The (001) surface of TaNiB (Cmcm) (9.1 Å film) was studied in WC, where its work function Φ equals 4.51 eV.
Within HISS, cubic ordered Mg2Si0.25Sn0.75(111) surface (#221) (3.8 Å thick layer) is found to have a calculated direct band gap of 1.012 eV.
The neutral P_Pb defect in hexagonal KPPb (#186) (24-atom cell, μi = μi(pure element)) was studied in HSE06 (remark: doubtful: it includes the strain energy of another functional's geometry), where its E_form equals 0.99 eV.
Al3PAsSb (C222) was studied in PBEsol, where its enthalpy of formation equals -0.34 eV per atom.
orthorhombic Co2GeNSr (#63) was studied in PBEsol, where its near-Fermi-level density of states (DOS, window half-width ≈ 0.4 eV) equals 0.568 states/eV per atom.
Within HSE06, monoclinic F6FeMgSn(100) surface (#5) (7.9 Å thick layer) is found to have an E_vac − E_VBM of 5.84 eV.
Within HSE06, tetragonal BaBiLa(100) surface (#139) (9.9 Å thick layer) is found to have a work function Φ of 2.37 eV.
A neutral H interstitial in LaTa4O12 (Im-3m) (34-atom cell) was studied in HSE06, where its near-Fermi-level density of states (DOS, window half-width ≈ 0.4 eV) equals 0.249 states/eV per atom.
A (001) slab of In2ScZn (thickness ≈ 7 Å, indexed as {0001} in the underlying hexagonal cell, Hg substituted for the outermost In) was studied in HSE06, where its calculated band gap equals 0.00 eV.
The Ge_Si defect (site 1 of 5) in monoclinic ordered Sn0.1Si0.9 (#8) (on 1 of 27 sublattice sites) was studied in SevenNet-0 (machine-learned potential), where its substitution energy E_sub equals -0.03 eV.
Within r²SCAN, the Y_Pt defect in L12 Pt3Ti (on 1 of 24 sublattice sites) is found to have a near-Fermi-level density of states (DOS, window half-width ≈ 0.4 eV) of 0.656 states/eV per atom.
Within r²SCAN, the neutral V_Ti defect in cubic Ni4PdTi (#216) (24-atom supercell) is found to have a near-Fermi-level density of states (DOS, window half-width ≈ 0.4 eV) of 1.245 states/eV per atom.